Simulation summary

Q: What does DFT (PBE) give for Sn₃SSe₂ (10-10) [No. 164] (film thickness 10.8 Å)?
A: The electron affinity is 4.22 eV.

Task: estimate the PBE+D3(BJ) result for Mo₂S₃Te [No. 1].
Answer: lattice constant a 3.231 Å, lattice constant b 5.560 Å and lattice constant c 13.05 Å